DFT results

C2H5 adsorbed on Ru(0001) precovered with 1.3 dmbd per nm², 1.59 nm² cell, dmbd: 2,3-dimethylbutadiene
functional: rev-vdW-DF2
shortest bond from adsorbate C to surface Ru: 2.18 Å
shortest bond from adsorbate H to surface Ru: 1.97 Å
longest C-H bond length within the adsorbate: 1.16 Å
C-C bond length within the adsorbate: 1.54 Å